Simulation summary

Within r2SCAN+U, Fe3V5O12 (space group P1) is found to have a net spin moment of 0.0 μB/atom.
Within r2SCAN+rVV10, Fe2ReO6 (space group P4_2/mnm) is found to have a maximum local moment m_max of 3.74 Bohr magnetons, a saturation magnetic polarisation Js of 0.00 T and an energy by which FM order is favored over the best competing order of -105 meV per magnetic atom.